First-principles data

HSE06 gives LaNiCu2 (P63/mmc) (remark: doubtful: it includes the strain energy of another functional's geometry) an E_f of -0.13 eV per atom. r²SCAN gives the Zr3Ir2RhAl3(10-10) surface (P-62m) (6.1 Å slab) a work function φ of 3.59 eV. SevenNet-0 (machine-learned potential) gives Ta3VPt4 (Fmm2) a transverse acoustic velocity vT in polycrystalline form of 1.535 km/s and a θD^el of 205.0 K. optB88-vdW gives Ir_Ge in orthorhombic magnesium germanium nitride (Pna21) (site fraction 1/8) a total magnetic moment per cell of 1 Bohr magnetons and a maximum spin magnetic moment on a single atom of 0.459 Bohr magnetons. HSE06 gives the MgGa5(110) surface (C2/m) (3.7 Å slab) (remark: doubtful) a work function φ of 4.33 eV. r²SCAN gives the (001) surface of Sc2Ti2Sn2N (I4/mmm) (7.4 Å film) an E_surf of 0.72 J/m^2. r2SCAN+SOC gives Mn2Fe4Ga2C (P4/mmm) a density of states within about 0.4 eV of the Fermi energy of 0.557 states/eV per atom, a maximum spin magnetic moment on a single atom of 3.291 Bohr magnetons and a max. abs. orbital moment on a single atom of 0.054 Bohr magnetons. HSE06 predicts that the Sc5SnTe5(010) surface (C2/m) (8.7 Å slab) has a work function φ of 3.72 eV. HSEsol predicts that AuCu2Sn4 (R-3m) has a calculated VBM–CBM gap of 0.00 eV. SOGGA gives the In2AlN2As(100) surface (Imm2) (7.3 Å slab) (remark: doubtful: it includes the strain energy of another functional's geometry) an E_surf of 0.96 J/m^2. PBEsol predicts that Co8Sn (I4/mmm) has a magnetic moment of 1.25 μ_B/atom. HSE06 predicts that HfNbN (P4/nmm) has a V/N of 14.0 Å³/atom. LDA gives CoTeBr (C2/m) (remark: doubtful: it includes the strain energy of another functional's geometry) an E_f of -0.44 eV per atom. SevenNet-l3i5 (machine-learned potential) gives the NiAgCu4(10-10) surface (P-3m1) (6.7 Å slab) an E_surf of 1.20 J/m^2. r²SCAN gives the (110) surface of Ge (P42/mnm) (9.2 Å film, hydrogen-capped) a calculated lowest direct band-gap energy E_dir of 1.804 eV. r2SCAN+D3(BJ)-ATM predicts that neutral V_As (site 5 of 5) in In2Ga4PAs5 (Cm) (36-atom supercell, referenced to the pure elements) has an energy of formation of 3.13 eV. SevenNet-l3i5 (machine-learned potential) gives Zr3Mn3Ir3SiGe2 (Imm2) (remark: doubtful: it relaxed to a cell whose proportions differ from the given one's by over 8%) an E_f of -0.47 eV per atom. HSE06 predicts that Pb3Sn3S4Se2 (P-1) (remark: doubtful: the cell's symmetry or starting geometry may have kept it from a lower structure) has a calculated widest gap in the density of states around EF of 0.242 eV and a calculated HOMO-LUMO energy gap ΔEHL of 0.242 eV. r²SCAN predicts that a neutral O vacancy (site 2 of 2) in K2PbCr2O8 (R-3m) (26-atom cell) has a total magnetic moment per cell of 2 Bohr magnetons. r2SCAN+SOC gives Ag substituting for In in SrMg2PtIn (I4mm) (1 in 5) a density of states within about 0.4 eV of the Fermi energy of 0.480 states/eV per atom. rVV10 gives neutral S_Se (site 2 of 3) in TaW3S2Se6 (P-6m2) (supercell of 48 atoms) a density of states within about 0.4 eV of the Fermi energy of 0.190 states/eV per atom. r²SCAN gives Pt8In2P (Cmmm) a length of lattice vector a of 5.615 Å, a unit-cell edge length b of 5.617 Å and a lattice constant c of 11.10 Å. HSE12s predicts that the Mg4ZrAg5(110) surface (P4/mmm) (8.9 Å slab) (remark: doubtful) has a density of states within about 0.2 eV of the Fermi energy of 0.528 states/eV per atom. CAM-B3LYP predicts that HfCrRuAl (F-43m) has a calculated widest gap in the density of states around EF of 2.799 eV, a calculated HOMO-LUMO energy gap ΔEHL of 2.799 eV and a maximum spin magnetic moment on a single atom of 3.488 Bohr magnetons.